Simulation summary

With r2SCAN, we obtain for HfO$_{2}$:Ti (Pca2₁, Ti on 6.25% of cation sites) ((111)-oriented film at -3% epitaxial strain, biaxial, one Hf$_{30}$Ti$_{2}$O$_{64}$ special quasirandom structure, uniform switching through the Pbcm phase, oxygen ions passing through the cation planes) (remark: not checked against measurements) a ferroelectric switching barrier of 133.6 meV per formula unit, an energy offset of the reversed-polarization state from the starting state, without dopant migration of -5.9 meV per formula unit and a spontaneous polarization P$_{s}$ (half the switched charge along c) of 67.7 μC/cm².

Calculations on cobalt-doped ZrO$_{2}$ in the polar Pca2_1 phase, Co on 3.12% of cation sites with compensating V_O on 1.56% of O sites (zero stress, single Zr$_{31}$CoO$_{63}$ SQS, homogeneous polarization switching via the tetragonal phase) with r2SCAN (remark: not checked against measurements) yield a ferroelectric switching barrier of 30.7 meV per formula unit, an energy offset of the reversed-polarization state from the starting state, without dopant migration of 8.6 meV per formula unit and a spontaneous polarization P$_{s}$ (half the switched charge along c) of 47.3 μC/cm².

Calculations on Mo-substituted orthorhombic Pca2_1 ZrO$_{2}$ (Mo on 6.25% of cation sites) compensated by vacancies on 3.12% of cation sites (zero stress, single Zr$_{29}$Mo$_{2}$O$_{64}$ SQS, homogeneous polarization switching via the tetragonal phase) with PBEsol (remark: not checked against measurements) yield a ferroelectric switching barrier of 34.3 meV per formula unit, an energy offset of the reversed-polarization state from the starting state, without dopant migration of 4.1 meV per formula unit and a spontaneous polarization P$_{s}$ (half the switched charge along c) of 53.8 μC/cm².

With LDA, we obtain for polar orthorhombic (Pca21) HfO2 with Ca on 3.12% of the cation sites and compensating vacancies on 1.56% of the O sites ((001) film at -3% biaxial strain, one quasi-random Hf31CaO63 cell, uniform polarization reversal with the polar and spacer layers swapping roles) (remark: not checked against measurements) a ferroelectric switching barrier of 74.3 meV per formula unit, an energy offset of the reversed-polarization state from the starting state, without dopant migration of 28.0 meV per formula unit and a spontaneous polarization P$_{s}$ (half the switched charge along c) of 59.9 μC/cm².